Calculated properties

We ran ωB97M-V with measured sublimation enthalpies on the reaction 1/2 [NiCl2]2(g) + 1/3 B2H6(g) → Ni(s) + 2/3 BCl3(g) + H2(g) (remark: this method missed its lab check) and found that its reaction enthalpy at 298 K is -1.52 eV.